Formula	Space group	Case	Functional	Remark	Result
cobalt aluminide	Pm-3m, cubic	shear plane (123), shear direction [11-1], remaining stresses zero	DFT-r2SCAN	run without spin, though a magnetic state lies lower at the highest stress	strain normal to the shear plane at 21% shear strain 2.3 %; strain normal to the shear plane at 24.5% shear strain 3.1 %; strain normal to the shear plane at 26.2% shear strain 3.6 %; strain normal to the shear plane at 28% shear strain 4.0 %
zinc selenide	F-43m, cubic	shear plane (111), shear direction [11-2], remaining stresses zero	DFT-r2SCAN	-	strain normal to the shear plane at 42% shear strain -2.3 %; strain normal to the shear plane at 45.5% shear strain -2.5 %; strain normal to the shear plane at 49% shear strain -2.8 %; strain normal to the shear plane at 52.5% shear strain -3.0 %; strain normal to the shear plane at 56% shear strain -3.2 %; strain normal to the shear plane at 59.5% shear strain -3.4 %